Formula; Symmetry; Case; Functional; Remark; e²qQ/h of ⁷³Ge [MHz]; Voronoi atomic spin population ρ [electrons]
α-quartz GeO2; P3121; vacancy of O next to a vacancy of O, charge +1, spin 1/2, about C1 symmetry, nucleus: Ge with 3 O at 1.76 to 1.77 Å and 1 Ge at 2.56 Å, 2.56 Å from the atom with the most spin; DD-PBE0 on HSE06 geometries; this charge is never the stable one; 25.8; 0.183